Relaxed structures from a DFT study of these cases:
- a 2-atom Pt cluster on bare RuO2(110)
- a single Pt adatom on bare RuO2(110)
- a 3-atom Pt cluster on bare RuO2(110)
- a 4-atom Pt cluster on bare RuO2(110)
- a 5-atom Pt cluster on bare RuO2(110)
- a 6-atom Pt cluster on bare RuO2(110)

They can include metastable forms and reference structures, such as a clean host or a free molecule. Learned potentials proposed many of the starting structures, and made any amorphous part.

A slab (O72Pt5Ru36, net moment 3.1 μB), relaxed in PBEsol with the first 36 atoms held:
113
Lattice="11.253 0 0 -4.1649 10.4539 0 0 0 27.3" pbc="T T F"
O 0 0 2
O 8.684 1.742 2
O 6.114 3.484 2
O 3.544 5.227 2
O 0.975 6.969 2
O -1.595 8.711 2
O 2.367 0.725 3.229
Ru 4.342 0.871 3.229
Ru 9.968 0.871 3.229
O 6.316 1.017 3.229
O -0.202 2.467 3.229
Ru 1.772 2.613 3.229
Ru 7.399 2.613 3.229
O 3.747 2.759 3.229
O 8.481 4.21 3.229
Ru -0.797 4.356 3.229
Ru 4.829 4.356 3.229
O 1.177 4.502 3.229
O 5.912 5.952 3.229
Ru 2.259 6.098 3.229
Ru 7.886 6.098 3.229
O -1.393 6.244 3.229
O 3.342 7.694 3.229
Ru -0.31 7.84 3.229
Ru 5.316 7.84 3.229
O 7.291 7.986 3.229
O 0.772 9.437 3.229
Ru -2.88 9.582 3.229
Ru 2.747 9.582 3.229
O 4.721 9.728 3.229
O 0 0 4.457
O 8.684 1.742 4.457
O 6.114 3.484 4.457
O 3.544 5.227 4.457
O 0.975 6.969 4.457
O -1.595 8.711 4.457
O 4.349 0.866 5.109
O 1.773 2.613 5.118
O -0.798 4.357 5.118
O 7.879 6.102 5.109
O 5.311 7.843 5.109
O 2.752 9.579 5.109
Ru 3.057 1.742 6.319
Ru 0.488 3.485 6.335
Ru -2.082 5.227 6.319
Ru 6.594 6.974 6.315
Ru 4.032 8.711 6.324
Ru 1.469 10.449 6.315
Ru 0.001 0.001 6.394
O 1.967 0.138 6.371
O 6.715 1.605 6.371
Ru 8.684 1.743 6.394
O -0.599 1.883 6.375
O 4.144 3.348 6.371
Ru 6.114 3.484 6.398
O 8.084 3.62 6.37
O 1.574 5.086 6.375
Ru 3.544 5.226 6.394
O 5.513 5.363 6.371
O -0.992 6.831 6.37
Ru 0.974 6.968 6.394
O 2.944 7.107 6.373
O 7.69 8.574 6.371
Ru -1.595 8.711 6.398
O 0.373 8.849 6.371
O 5.12 10.316 6.373
O 4.351 0.865 7.52
O 7.878 6.104 7.52
O 5.309 7.845 7.55
O 2.754 9.577 7.55
O 1.793 2.599 7.555
O -0.818 4.37 7.555
O 8.661 1.743 8.314
O 6.114 3.484 8.324
O 3.567 5.226 8.313
O 0.966 6.99 8.313
O -1.595 8.711 8.325
O -4.156 10.432 8.313
O -0.193 2.481 9.346
O 1.168 4.488 9.346
Ru 4.369 0.853 9.384
Ru 7.859 6.116 9.384
Ru 5.292 7.857 9.421
Ru 2.772 9.566 9.421
O 2.426 0.733 9.527
Ru 9.983 0.893 9.54
Ru 1.773 2.613 9.475
O 3.761 2.702 9.526
O 8.467 4.267 9.527
Ru -0.798 4.356 9.475
Ru 2.245 6.076 9.54
O -1.451 6.236 9.527
O 6.326 0.978 9.575
Ru 7.404 2.628 9.594
Ru 4.824 4.34 9.594
O 5.902 5.991 9.575
O 3.332 7.679 9.608
Ru -0.322 7.83 9.594
O 7.251 7.981 9.574
O 0.812 9.442 9.575
Ru -2.868 9.593 9.594
O 4.731 9.743 9.608
O 6.114 3.484 10.653
O -1.595 8.711 10.652
O 0.161 0.204 10.815
O 8.814 1.967 10.815
O 3.414 5.001 10.815
O 0.813 6.765 10.815
Pt 0.84 1.712 11.889
Pt 9.963 3.155 11.889
Pt 2.264 3.812 11.887
Pt 0.134 5.256 11.887
Pt 0.488 3.484 13.718

A slab (O72Pt5Ru36, net moment 4.2 μB), relaxed in r2SCAN+rVV10 with the first 36 atoms held:
113
Lattice="11.253 0 0 -4.1649 10.4539 0 0 0 27.3" pbc="T T F"
O 0 0 2
O 8.684 1.742 2
O 6.114 3.484 2
O 3.544 5.227 2
O 0.975 6.969 2
O -1.595 8.711 2
O 2.367 0.725 3.229
Ru 4.342 0.871 3.229
Ru 9.968 0.871 3.229
O 6.316 1.017 3.229
O -0.202 2.467 3.229
Ru 1.772 2.613 3.229
Ru 7.399 2.613 3.229
O 3.747 2.759 3.229
O 8.481 4.21 3.229
Ru -0.797 4.356 3.229
Ru 4.829 4.356 3.229
O 1.177 4.502 3.229
O 5.912 5.952 3.229
Ru 2.259 6.098 3.229
Ru 7.886 6.098 3.229
O -1.393 6.244 3.229
O 3.342 7.694 3.229
Ru -0.31 7.84 3.229
Ru 5.316 7.84 3.229
O 7.291 7.986 3.229
O 0.772 9.437 3.229
Ru -2.88 9.582 3.229
Ru 2.747 9.582 3.229
O 4.721 9.728 3.229
O 0 0 4.457
O 8.684 1.742 4.457
O 6.114 3.484 4.457
O 3.544 5.227 4.457
O 0.975 6.969 4.457
O -1.595 8.711 4.457
O 4.329 0.88 5.106
O 1.774 2.612 5.106
O -0.793 4.353 5.105
O 7.894 6.092 5.102
O 5.325 7.835 5.1
O 2.74 9.587 5.101
Ru 5.606 0.013 6.338
Ru 0.492 3.481 6.335
Ru -2.076 5.223 6.332
Ru 6.601 6.969 6.334
Ru 4.037 8.707 6.321
Ru 0.002 0.001 6.415
O 1.979 0.146 6.379
O 6.705 1.601 6.382
Ru 3.065 1.737 6.354
Ru 8.686 1.744 6.405
O -0.59 1.888 6.374
O 4.141 3.335 6.379
Ru 6.11 3.489 6.416
O 8.085 3.635 6.379
O 1.571 5.076 6.375
Ru 3.544 5.225 6.415
O 5.517 5.376 6.374
O -1.006 6.825 6.379
Ru 0.974 6.966 6.404
O 2.951 7.114 6.372
O 7.68 8.565 6.374
Ru -1.601 8.713 6.415
O 0.373 8.86 6.381
O 5.116 10.306 6.372
O 2.736 9.59 7.513
O 4.314 0.889 7.612
O 1.78 2.608 7.599
O -0.79 4.35 7.587
O 7.892 6.094 7.571
O 5.343 7.821 7.573
O 0.05 0.019 8.336
O 8.718 1.803 8.312
O 3.545 5.176 8.338
O 0.93 6.915 8.311
O 6.099 3.526 8.353
O -1.638 8.711 8.354
O 3.324 7.698 9.31
O 4.711 9.745 9.307
O 6.34 1.03 9.386
Ru -0.772 4.338 9.442
Ru 7.897 6.09 9.427
O 0.769 9.41 9.387
Ru 2.748 9.582 9.392
Ru 1.798 2.596 9.453
Ru 5.295 7.854 9.492
Ru 4.389 0.839 9.638
Ru 9.959 0.865 9.565
Ru 7.405 2.622 9.595
O 8.513 4.219 9.648
O 5.94 5.967 9.609
Ru 2.26 6.11 9.565
O -1.39 6.21 9.647
Ru -0.316 7.831 9.596
O 7.289 7.954 9.606
O 2.388 0.733 9.747
O -0.177 2.455 9.675
O 3.748 2.738 9.746
Ru 4.83 4.37 9.665
O 1.198 4.484 9.674
Ru -2.893 9.578 9.664
O 6.121 3.469 10.73
O -1.577 8.71 10.729
O 8.563 1.606 10.827
O 1.052 7.13 10.83
O 3.642 5.427 10.883
O 6.936 10.287 10.883
Pt 7.697 0.07 11.877
Pt 4.236 7.061 11.939
Pt 2.162 8.512 11.869
Pt 5.642 9.112 11.923
Pt 5.113 0.353 11.999

A slab (O72Pt5Ru36, net moment 3.5 μB), relaxed in RPBE with the first 36 atoms held:
113
Lattice="11.253 0 0 -4.1649 10.4539 0 0 0 27.3" pbc="T T F"
O 0 0 2
O 8.684 1.742 2
O 6.114 3.484 2
O 3.544 5.227 2
O 0.975 6.969 2
O -1.595 8.711 2
O 2.367 0.725 3.229
Ru 4.342 0.871 3.229
Ru 9.968 0.871 3.229
O 6.316 1.017 3.229
O -0.202 2.467 3.229
Ru 1.772 2.613 3.229
Ru 7.399 2.613 3.229
O 3.747 2.759 3.229
O 8.481 4.21 3.229
Ru -0.797 4.356 3.229
Ru 4.829 4.356 3.229
O 1.177 4.502 3.229
O 5.912 5.952 3.229
Ru 2.259 6.098 3.229
Ru 7.886 6.098 3.229
O -1.393 6.244 3.229
O 3.342 7.694 3.229
Ru -0.31 7.84 3.229
Ru 5.316 7.84 3.229
O 7.291 7.986 3.229
O 0.772 9.437 3.229
Ru -2.88 9.582 3.229
Ru 2.747 9.582 3.229
O 4.721 9.728 3.229
O 0 0 4.457
O 8.684 1.742 4.457
O 6.114 3.484 4.457
O 3.544 5.227 4.457
O 0.975 6.969 4.457
O -1.595 8.711 4.457
O 7.907 6.091 5.145
O 5.339 7.842 5.133
O 2.738 9.607 5.137
O 4.327 0.901 5.152
O 1.778 2.622 5.159
O -0.782 4.354 5.152
Ru 5.603 0.025 6.388
O 1.978 0.147 6.438
Ru 3.064 1.748 6.432
O -0.589 1.889 6.435
Ru 0.499 3.487 6.41
O 8.088 3.63 6.436
O 1.579 5.092 6.449
Ru -2.067 5.22 6.397
O 5.514 5.374 6.43
O -0.994 6.834 6.445
Ru 0.977 6.979 6.442
Ru 6.61 6.969 6.375
O 2.951 7.118 6.407
Ru 4.04 8.716 6.354
O 0.372 8.865 6.413
O 5.125 10.317 6.44
Ru 0.01 0.007 6.476
O 6.713 1.614 6.461
Ru 8.69 1.749 6.474
O 4.143 3.358 6.477
Ru 6.113 3.496 6.483
Ru 3.544 5.239 6.49
O 7.693 8.576 6.452
Ru -1.592 8.718 6.476
O 7.896 6.085 7.642
O 5.315 7.801 7.604
O 2.727 9.569 7.568
O 4.312 0.892 7.699
O 1.784 2.617 7.708
O -0.782 4.348 7.688
O 0.075 0.055 8.446
O 8.732 1.819 8.428
O 0.987 6.991 8.39
O 6.125 3.567 8.464
O 3.554 5.259 8.487
O -1.562 8.757 8.453
O 4.756 9.779 9.352
O 6.33 1.062 9.518
Ru 7.939 6.112 9.539
Ru 5.349 7.899 9.549
Ru 2.792 9.643 9.467
Ru 1.805 2.651 9.611
Ru -0.738 4.356 9.582
O 3.374 7.777 9.591
O 7.336 7.973 9.616
O 0.843 9.468 9.632
O 5.975 6.024 9.743
O -1.352 6.225 9.734
Ru 4.395 0.88 9.775
Ru 9.985 0.874 9.757
Ru 7.423 2.639 9.751
O 8.545 4.242 9.8
Ru 4.853 4.432 9.808
O 1.21 4.543 9.802
Ru 2.25 6.211 9.772
Ru -0.226 7.851 9.759
Ru -2.858 9.601 9.776
O 2.403 0.781 9.884
O -0.161 2.47 9.881
O 3.754 2.77 9.853
O -1.546 8.707 10.824
O 6.128 3.486 10.861
O 8.554 1.53 11.029
O 3.589 5.471 11.096
O 6.884 10.216 11.063
O 1.024 7.13 11.158
Pt 5.565 8.823 11.946
Pt 3.413 10.36 11.935
Pt 5.074 0.425 12.289
Pt 1.936 8.431 12.441
Pt 4.012 6.895 12.476

A slab (O72Pt5Ru36, net moment 4.1 μB), relaxed in r2SCAN+rVV10 with the first 36 atoms held:
113
Lattice="11.253 0 0 -4.1649 10.4539 0 0 0 27.3" pbc="T T F"
O 0 0 2
O 8.684 1.742 2
O 6.114 3.484 2
O 3.544 5.227 2
O 0.975 6.969 2
O -1.595 8.711 2
O 2.367 0.725 3.229
Ru 4.342 0.871 3.229
Ru 9.968 0.871 3.229
O 6.316 1.017 3.229
O -0.202 2.467 3.229
Ru 1.772 2.613 3.229
Ru 7.399 2.613 3.229
O 3.747 2.759 3.229
O 8.481 4.21 3.229
Ru -0.797 4.356 3.229
Ru 4.829 4.356 3.229
O 1.177 4.502 3.229
O 5.912 5.952 3.229
Ru 2.259 6.098 3.229
Ru 7.886 6.098 3.229
O -1.393 6.244 3.229
O 3.342 7.694 3.229
Ru -0.31 7.84 3.229
Ru 5.316 7.84 3.229
O 7.291 7.986 3.229
O 0.772 9.437 3.229
Ru -2.88 9.582 3.229
Ru 2.747 9.582 3.229
O 4.721 9.728 3.229
O 0 0 4.457
O 8.684 1.742 4.457
O 6.114 3.484 4.457
O 3.544 5.227 4.457
O 0.975 6.969 4.457
O -1.595 8.711 4.457
O 4.346 0.868 5.101
O 1.771 2.614 5.108
O -0.796 4.355 5.108
O 7.882 6.101 5.101
O 5.313 7.842 5.101
O 2.75 9.58 5.101
Ru 3.055 1.743 6.334
Ru -2.08 5.226 6.334
Ru 6.597 6.972 6.325
Ru 4.032 8.711 6.33
Ru 1.466 10.451 6.325
Ru 0 -0.001 6.412
O 1.975 0.145 6.381
O 6.707 1.596 6.378
Ru 8.683 1.742 6.412
O -0.595 1.888 6.383
O 4.14 3.339 6.381
Ru 0.488 3.485 6.35
Ru 6.114 3.484 6.415
O 8.088 3.63 6.381
O 1.57 5.08 6.383
Ru 3.545 5.227 6.412
O 5.521 5.372 6.378
O -1 6.823 6.381
Ru 0.975 6.97 6.412
O 2.95 7.116 6.379
O 7.684 8.564 6.378
Ru -1.595 8.711 6.415
O 0.379 8.859 6.378
O 5.113 10.306 6.379
O 4.351 0.865 7.56
O 1.793 2.599 7.576
O -0.819 4.37 7.576
O 7.877 6.104 7.56
O 5.31 7.844 7.583
O 2.753 9.578 7.583
O 8.655 1.729 8.332
O 3.573 5.24 8.331
O 0.976 7.001 8.332
O 7.087 10.422 8.332
O 6.114 3.485 8.354
O -1.595 8.711 8.354
Ru 4.372 0.85 9.412
O -0.195 2.478 9.377
O 1.17 4.491 9.376
Ru 7.856 6.119 9.412
Ru 5.299 7.852 9.437
Ru 2.764 9.571 9.437
Ru 1.777 2.611 9.489
Ru -0.801 4.359 9.489
O 2.42 0.724 9.571
Ru 9.985 0.895 9.558
Ru 7.403 2.636 9.642
O 3.767 2.711 9.571
Ru 4.825 4.333 9.642
O 8.461 4.258 9.571
Ru 2.243 6.074 9.558
O -1.445 6.245 9.571
Ru -0.33 7.828 9.642
Ru -2.86 9.595 9.642
O 6.338 0.99 9.655
O 5.89 5.979 9.655
O 3.335 7.684 9.696
O 7.258 7.996 9.655
O 0.805 9.427 9.655
O 4.728 9.739 9.696
O 6.114 3.485 10.755
O -1.595 8.711 10.755
O 0.15 0.195 10.858
O 8.809 1.953 10.858
O 3.418 5.015 10.858
O 0.825 6.774 10.858
Pt 0.814 1.695 11.971
Pt 9.957 3.126 11.971
Pt 2.27 3.842 11.969
Pt 0.16 5.273 11.969
Pt 0.488 3.484 13.791

A slab (O72Pt5Ru36, net moment 2.7 μB), relaxed in RPBE with the first 36 atoms held:
113
Lattice="11.253 0 0 -4.1649 10.4539 0 0 0 27.3" pbc="T T F"
O 0 0 2
O 8.684 1.742 2
O 6.114 3.484 2
O 3.544 5.227 2
O 0.975 6.969 2
O -1.595 8.711 2
O 2.367 0.725 3.229
Ru 4.342 0.871 3.229
Ru 9.968 0.871 3.229
O 6.316 1.017 3.229
O -0.202 2.467 3.229
Ru 1.772 2.613 3.229
Ru 7.399 2.613 3.229
O 3.747 2.759 3.229
O 8.481 4.21 3.229
Ru -0.797 4.356 3.229
Ru 4.829 4.356 3.229
O 1.177 4.502 3.229
O 5.912 5.952 3.229
Ru 2.259 6.098 3.229
Ru 7.886 6.098 3.229
O -1.393 6.244 3.229
O 3.342 7.694 3.229
Ru -0.31 7.84 3.229
Ru 5.316 7.84 3.229
O 7.291 7.986 3.229
O 0.772 9.437 3.229
Ru -2.88 9.582 3.229
Ru 2.747 9.582 3.229
O 4.721 9.728 3.229
O 0 0 4.457
O 8.684 1.742 4.457
O 6.114 3.484 4.457
O 3.544 5.227 4.457
O 0.975 6.969 4.457
O -1.595 8.711 4.457
O 4.346 0.868 5.148
O 7.882 6.101 5.148
O 5.311 7.844 5.147
O 2.752 9.579 5.147
O 1.772 2.613 5.158
O -0.797 4.355 5.158
O 1.97 0.141 6.437
O 6.713 1.602 6.436
Ru 3.055 1.744 6.401
O -0.596 1.886 6.442
O 4.142 3.345 6.437
Ru 0.487 3.485 6.42
O 8.086 3.625 6.437
O 1.571 5.083 6.443
Ru -2.08 5.225 6.401
O 5.514 5.367 6.436
O -0.995 6.828 6.438
Ru 6.595 6.974 6.393
O 2.946 7.11 6.437
O 7.688 8.572 6.436
Ru 4.032 8.711 6.4
O 0.376 8.851 6.436
O 5.117 10.313 6.437
Ru 1.469 10.449 6.393
Ru 0 0.001 6.464
Ru 8.685 1.743 6.464
Ru 6.114 3.485 6.472
Ru 3.543 5.226 6.464
Ru 0.975 6.968 6.464
Ru -1.595 8.711 6.472
O 4.353 0.864 7.644
O 7.875 6.105 7.644
O 1.789 2.601 7.682
O -0.815 4.367 7.682
O 5.307 7.847 7.675
O 2.756 9.576 7.675
O 8.669 1.74 8.427
O 6.115 3.486 8.444
O 3.558 5.231 8.427
O 0.973 6.983 8.427
O -1.594 8.713 8.444
O 7.092 10.439 8.427
Ru 4.373 0.851 9.537
O 1.168 4.487 9.548
Ru 7.856 6.119 9.537
O -0.192 2.482 9.55
Ru 1.776 2.612 9.643
Ru -0.8 4.358 9.643
Ru 5.283 7.864 9.576
Ru 2.781 9.56 9.576
O 2.425 0.73 9.694
Ru 9.988 0.9 9.713
O 3.765 2.706 9.693
O 8.464 4.265 9.694
Ru 2.241 6.07 9.714
O -1.449 6.241 9.693
O 6.333 0.977 9.751
Ru 7.412 2.625 9.764
Ru 4.817 4.346 9.763
O 5.896 5.994 9.75
O 3.326 7.67 9.817
Ru -0.315 7.825 9.763
O 7.247 7.986 9.751
O 0.817 9.438 9.75
Ru -2.873 9.599 9.764
O 4.739 9.754 9.816
O 6.113 3.484 10.849
O -1.595 8.71 10.849
O 0.155 0.188 11.048
O 8.801 1.955 11.048
O 3.427 5.015 11.049
O 0.821 6.782 11.049
Pt 0.835 1.679 12.2
Pt 9.935 3.14 12.2
Pt 2.291 3.826 12.196
Pt 0.137 5.286 12.196
Pt 0.487 3.484 14.07

A slab (O72Pt6Ru36, net moment 2.2 μB), relaxed in PBEsol with the first 36 atoms held:
114
Lattice="11.253 0 0 -4.1649 10.4539 0 0 0 27.3" pbc="T T F"
O 0 0 2
O 8.684 1.742 2
O 6.114 3.484 2
O 3.544 5.227 2
O 0.975 6.969 2
O -1.595 8.711 2
O 2.367 0.725 3.229
Ru 4.342 0.871 3.229
Ru 9.968 0.871 3.229
O 6.316 1.017 3.229
O -0.202 2.467 3.229
Ru 1.772 2.613 3.229
Ru 7.399 2.613 3.229
O 3.747 2.759 3.229
O 8.481 4.21 3.229
Ru -0.797 4.356 3.229
Ru 4.829 4.356 3.229
O 1.177 4.502 3.229
O 5.912 5.952 3.229
Ru 2.259 6.098 3.229
Ru 7.886 6.098 3.229
O -1.393 6.244 3.229
O 3.342 7.694 3.229
Ru -0.31 7.84 3.229
Ru 5.316 7.84 3.229
O 7.291 7.986 3.229
O 0.772 9.437 3.229
Ru -2.88 9.582 3.229
Ru 2.747 9.582 3.229
O 4.721 9.728 3.229
O 0 0 4.457
O 8.684 1.742 4.457
O 6.114 3.484 4.457
O 3.544 5.227 4.457
O 0.975 6.969 4.457
O -1.595 8.711 4.457
O 4.342 0.871 5.106
O 1.756 2.624 5.112
O -0.807 4.362 5.113
O 7.886 6.098 5.113
O 5.326 7.834 5.113
O 2.764 9.571 5.112
Ru 3.042 1.752 6.308
Ru 0.482 3.488 6.33
Ru 9.166 5.23 6.327
Ru 6.606 6.965 6.327
Ru 4.037 8.707 6.331
Ru 1.477 10.443 6.308
Ru 11.249 0 6.403
O 1.965 0.139 6.368
O 6.719 1.603 6.366
Ru 8.687 1.741 6.404
O -0.599 1.88 6.378
O 4.142 3.35 6.367
Ru 6.114 3.485 6.378
O 8.087 3.619 6.37
O 1.576 5.088 6.378
Ru 3.542 5.23 6.404
O 5.509 5.367 6.37
O -0.99 6.828 6.37
Ru 0.977 6.965 6.404
O 2.943 7.108 6.379
O 7.685 8.576 6.369
Ru -1.595 8.711 6.378
O 0.377 8.846 6.367
O 5.118 10.316 6.378
O 4.342 0.871 7.466
O -0.801 4.358 7.546
O 5.32 7.838 7.546
O 1.74 2.636 7.569
O 7.886 6.098 7.565
O 2.78 9.56 7.569
O 8.72 1.743 8.347
O 6.159 3.551 8.282
O 3.531 5.261 8.347
O 0.987 6.934 8.347
O -1.64 8.644 8.282
O 7.051 10.452 8.347
O 2.393 0.703 9.279
Ru 4.342 0.87 9.334
O 6.29 1.038 9.281
O 3.776 2.742 9.281
O 0.743 9.453 9.279
Ru -0.802 4.358 9.411
Ru 7.886 6.098 9.439
Ru 5.32 7.837 9.411
Ru 1.8 2.594 9.502
Ru 7.378 2.625 9.541
Ru 4.848 4.341 9.541
Ru -0.33 7.854 9.541
Ru -2.86 9.569 9.541
Ru 2.719 9.601 9.502
Ru 9.968 0.87 9.619
O -0.201 2.504 9.603
O 8.49 4.22 9.604
O 1.143 4.486 9.604
O 5.918 5.965 9.604
Ru 2.259 6.097 9.619
O -1.4 6.23 9.604
O 3.376 7.709 9.604
O 7.281 7.975 9.604
O 4.72 9.691 9.604
O 0.145 0.141 10.783
O 8.539 1.601 10.783
O 6.025 3.353 10.793
O 3.467 5.04 10.783
O 1.052 7.155 10.783
O -1.506 8.843 10.792
Pt 7.136 0.477 11.81
Pt 1.548 1.267 11.808
Pt 2.944 3.321 11.811
Pt 1.577 8.875 11.809
Pt -0.505 10.32 11.848
Pt 5.024 1.877 11.851

A slab (O72Pt6Ru36, net moment 2.2 μB), relaxed in PBEsol with the first 36 atoms held:
114
Lattice="11.253 0 0 -4.1649 10.4539 0 0 0 27.3" pbc="T T F"
O 0 0 2
O 8.684 1.742 2
O 6.114 3.484 2
O 3.544 5.227 2
O 0.975 6.969 2
O -1.595 8.711 2
O 2.367 0.725 3.229
Ru 4.342 0.871 3.229
Ru 9.968 0.871 3.229
O 6.316 1.017 3.229
O -0.202 2.467 3.229
Ru 1.772 2.613 3.229
Ru 7.399 2.613 3.229
O 3.747 2.759 3.229
O 8.481 4.21 3.229
Ru -0.797 4.356 3.229
Ru 4.829 4.356 3.229
O 1.177 4.502 3.229
O 5.912 5.952 3.229
Ru 2.259 6.098 3.229
Ru 7.886 6.098 3.229
O -1.393 6.244 3.229
O 3.342 7.694 3.229
Ru -0.31 7.84 3.229
Ru 5.316 7.84 3.229
O 7.291 7.986 3.229
O 0.772 9.437 3.229
Ru -2.88 9.582 3.229
Ru 2.747 9.582 3.229
O 4.721 9.728 3.229
O 0 0 4.457
O 8.684 1.742 4.457
O 6.114 3.484 4.457
O 3.544 5.227 4.457
O 0.975 6.969 4.457
O -1.595 8.711 4.457
O 4.359 0.859 5.113
O 1.772 2.613 5.105
O -0.815 4.367 5.113
O 7.877 6.104 5.114
O 5.316 7.84 5.113
O 2.756 9.576 5.113
Ru 3.072 1.731 6.306
Ru 0.471 3.494 6.307
Ru 9.165 5.231 6.331
Ru 6.596 6.972 6.326
Ru 4.037 8.708 6.326
Ru 1.468 10.45 6.331
Ru 0 -0.001 6.378
O 1.972 0.134 6.368
O 6.713 1.604 6.377
Ru 8.679 1.743 6.403
O -0.605 1.881 6.369
O 4.149 3.345 6.367
Ru 6.117 3.484 6.404
O 8.084 3.622 6.378
O 1.572 5.092 6.367
Ru 3.544 5.227 6.376
O 5.517 5.362 6.368
O -0.994 6.83 6.377
Ru 0.973 6.972 6.404
O 2.94 7.109 6.369
O 7.693 8.57 6.369
Ru -1.593 8.708 6.404
O 0.374 8.85 6.378
O 5.115 10.318 6.369
O 1.773 2.613 7.463
O 7.882 6.1 7.545
O 2.75 9.579 7.545
O 4.376 0.85 7.569
O -0.831 4.379 7.572
O 5.316 7.839 7.564
O 8.643 1.739 8.346
O 6.149 3.484 8.348
O 3.588 5.292 8.28
O 0.962 7.002 8.349
O -1.583 8.674 8.346
O 7.042 10.384 8.283
O 2.337 0.738 9.277
O -0.178 2.442 9.272
Ru 1.77 2.61 9.328
O 3.717 2.78 9.282
O 1.207 4.481 9.281
Ru 7.881 6.099 9.41
Ru 5.316 7.838 9.438
Ru 2.75 9.578 9.41
Ru 4.312 0.889 9.503
Ru 9.984 0.856 9.54
Ru -0.768 4.335 9.505
Ru 4.803 4.369 9.544
Ru 2.283 6.079 9.542
Ru -2.899 9.593 9.541
O 6.313 0.978 9.607
Ru 7.396 2.611 9.618
O 8.481 4.246 9.606
O 5.919 5.963 9.6
O -1.426 6.226 9.605
O 3.351 7.704 9.602
Ru -0.309 7.838 9.619
O 7.284 7.971 9.605
O 0.805 9.452 9.605
O 4.71 9.716 9.604
O 0.088 0.131 10.788
O 8.827 1.883 10.779
O 5.965 3.343 10.779
O 3.458 5.095 10.8
O 0.898 6.786 10.777
O -1.518 8.901 10.785
Pt 3.174 0.164 11.811
Pt 1.092 1.61 11.839
Pt 4.564 2.22 11.812
Pt -1.019 3.012 11.798
Pt 0.381 5.063 11.807
Pt 2.454 3.619 11.863

A slab (O72Pt6Ru36, net moment 2.2 μB), relaxed in PBEsol with the first 36 atoms held:
114
Lattice="11.253 0 0 -4.1649 10.4539 0 0 0 27.3" pbc="T T F"
O 0 0 2
O 8.684 1.742 2
O 6.114 3.484 2
O 3.544 5.227 2
O 0.975 6.969 2
O -1.595 8.711 2
O 2.367 0.725 3.229
Ru 4.342 0.871 3.229
Ru 9.968 0.871 3.229
O 6.316 1.017 3.229
O -0.202 2.467 3.229
Ru 1.772 2.613 3.229
Ru 7.399 2.613 3.229
O 3.747 2.759 3.229
O 8.481 4.21 3.229
Ru -0.797 4.356 3.229
Ru 4.829 4.356 3.229
O 1.177 4.502 3.229
O 5.912 5.952 3.229
Ru 2.259 6.098 3.229
Ru 7.886 6.098 3.229
O -1.393 6.244 3.229
O 3.342 7.694 3.229
Ru -0.31 7.84 3.229
Ru 5.316 7.84 3.229
O 7.291 7.986 3.229
O 0.772 9.437 3.229
Ru -2.88 9.582 3.229
Ru 2.747 9.582 3.229
O 4.721 9.728 3.229
O 0 0 4.457
O 8.684 1.742 4.457
O 6.114 3.484 4.457
O 3.544 5.227 4.457
O 0.975 6.969 4.457
O -1.595 8.711 4.457
O 4.333 0.878 5.113
O 1.772 2.613 5.113
O -0.788 4.35 5.113
O 7.904 6.087 5.113
O 5.317 7.841 5.105
O 2.73 9.595 5.113
Ru 5.621 0.004 6.33
Ru 3.052 1.746 6.325
Ru 0.493 3.481 6.325
Ru -2.076 5.223 6.331
Ru 6.617 6.959 6.306
Ru 4.017 8.723 6.306
Ru 0.001 0.001 6.378
O 1.974 0.135 6.369
O 6.715 1.604 6.38
Ru 8.682 1.746 6.404
O -0.604 1.883 6.37
O 4.149 3.344 6.37
Ru 6.116 3.482 6.404
O 8.082 3.624 6.377
O 1.572 5.092 6.371
Ru 3.544 5.227 6.376
O 5.516 5.362 6.367
O -0.995 6.831 6.379
Ru 0.972 6.97 6.404
O 2.94 7.109 6.366
O 7.694 8.573 6.369
Ru -1.59 8.711 6.404
O 0.376 8.849 6.378
O 5.117 10.32 6.368
O 4.338 0.874 7.544
O -0.793 4.354 7.544
O 5.316 7.84 7.462
O 1.772 2.613 7.564
O 7.919 6.074 7.569
O 2.713 9.604 7.569
O 0.047 0.069 8.283
O 8.671 1.781 8.348
O 6.127 3.454 8.349
O 3.502 5.164 8.279
O 0.941 6.97 8.35
O -1.555 8.714 8.348
O 5.883 5.974 9.285
O 3.373 7.676 9.285
Ru 5.32 7.846 9.328
O 7.268 8.011 9.275
O 4.753 9.716 9.275
Ru 4.34 0.877 9.409
Ru 1.774 2.616 9.438
Ru -0.791 4.356 9.409
Ru 9.989 0.861 9.542
Ru 4.808 4.376 9.544
Ru 2.286 6.086 9.544
Ru 7.86 6.121 9.505
Ru -2.897 9.598 9.542
Ru 2.778 9.567 9.505
O 2.379 0.739 9.603
O 6.283 1.005 9.605
O -0.194 2.483 9.604
Ru 7.4 2.618 9.62
O 3.74 2.75 9.604
O 8.518 4.228 9.607
O 1.171 4.492 9.604
O -1.391 6.209 9.606
Ru -0.306 7.843 9.62
O 0.776 9.477 9.608
O 8.606 1.559 10.782
O 6.192 3.676 10.78
O 3.635 5.361 10.802
O 1.124 7.113 10.78
O -1.736 8.571 10.782
O 7.002 10.326 10.792
Pt 6.72 5.393 11.81
Pt 8.11 7.449 11.804
Pt 2.524 8.238 11.81
Pt 5.996 8.843 11.842
Pt 3.92 10.291 11.804
Pt 4.634 6.833 11.864
